Q: What does HSE06 hybrid DFT give for Rb3TaTe4 (space group I-43m) (+2.4% biaxial strain in the (001) plane)?
A: The density is 4.261 g cm⁻³, the average nearest-neighbor distance is 3.020 Å, the distance from tellurium to the closest atom in its first coordination shell is 2.618 Å, the first-shell Te bond distance (max.) is 2.618 Å and the strain along the (001) plane normal is -0.691 %.

Task: estimate the r2SCAN meta-GGA result for intermetallic CuPb5 (space group P4/mmm, #123).
Answer: N(E) within ~0.2 eV of E_F 0.416 states/eV per atom